{"compound": "SiO2/4H-SiC(11-20) interface", "system": "Si atom (bonded to 3 O at 1.61 to 1.63 Å and 1 Si at 2.35 Å; 1.3 Å from the defect's centre; 4.8 Å into the amorphous SiO2 from the interface) at an O vacancy (charge 0; 4.4 Å into the amorphous SiO2 from the interface) in a stack", "method": "PBEsol ΔSCF on HSE06 geometries", "remark": "atoms' shifts narrowly missed their lab check; one small model of the interface; the frozen core made Si's shifts 12% too large in test molecules", "change in the same atom's Si 2p binding energy on introducing the defect [eV]": -0.44, "Si 2p core-level shift in the initial-state approximation, with respect to the same atom in the absence of the defect [eV]": -0.05, "final-state relaxation contribution to the Si 2p BE shift vs. the same atom with no defect [eV]": -0.39}
{"compound": "SiO2-covered Si(001) strained by 1.5% in biaxial compression", "system": "Si atom (bonded to 3 O at 1.61 to 1.64 Å and 1 Si at 2.39 Å; 1.2 Å from the defect's centre; 3.3 Å into the amorphous SiO2 from the interface) at an O vacancy (charge 0; 2.7 Å into the amorphous SiO2 from the interface) in a stack", "method": "PBEsol ΔSCF on HSE06 geometries", "remark": "atoms' shifts narrowly missed their lab check; one small model of the interface; the frozen core made Si's shifts 12% too large in test molecules", "change in the same atom's Si 2p binding energy on introducing the defect [eV]": -0.66, "Si 2p core-level shift in the initial-state approximation, with respect to the same atom in the absence of the defect [eV]": -0.12, "final-state relaxation contribution to the Si 2p BE shift vs. the same atom with no defect [eV]": -0.54}
{"compound": "4H-carborundum", "space_group": "P6_3mc, #186", "system": "Ge–F complex (GeSi–FC), 4H polytype, charge -1, on the C site with 4 Si at 1.88 to 1.90 Å and the Si site with 4 C at 1.88 to 1.89 Å, atom: Si with 3 C at 1.85 Å and 3 Si at 2.50 to 2.52 Å, 2.5 Å from the defect", "method": "r2SCAN ΔSCF", "remark": "such values missed their lab check; the frozen core may make Si's shifts 10 to 20% too large", "ΔEB(Si 2p) relative to the same site in the perfect lattice [eV]": -1.51, "Si 2p core-level binding energy shift relative to the average over Si sites in the perfect crystal [eV]": -1.49, "initial-state contribution to the Si 2p core-level shift relative to the same site in the perfect crystal [eV]": -1.05, "screening contribution to the Si 2p binding-energy shift with respect to the corresponding site in the pristine crystal [eV]": -0.46}
{"compound": "hafnon (hafnium(IV) silicate)", "system": "Si–P complex (SiHf–PSi), charge +1, atom: Si with 5 O at 1.75 to 1.88 Å and 1 Si at 2.56 Å, part of the defect", "method": "PBEsol ΔSCF on r2SCAN geometries", "remark": "such values missed their lab check; the frozen core may make Si's shifts 10 to 20% too large", "ΔBE(Si 2p) vs. defect-free bulk [eV]": 2.51}